Calculations on CsCl-type cobalt aluminide with LDA (remark: doubtful) yield a mean Fermi velocity of 3.084 10⁵ m/s.
With PBE, we obtain for NiCu in P-6m2 (at 7.5 GPa) a mean Fermi velocity of 3.467 10⁵ m/s.
Calculations on CdMnO2 in R-3m (+2.4% biaxial strain in the (0001) plane, other dimensions held) with PBE yield a mean Fermi velocity of 2.366 10⁵ m/s, a largest spin moment on one atom of 4.323 μB, an energy relative to the unstrained cell of 12.91 meV/atom and a mean in-plane stress, positive in tension of 6.843 GPa.
With LDA, we obtain for L11 PtCu in R-3m (on the lattice of NiPt) a mean Fermi velocity of 7.723 10⁵ m/s.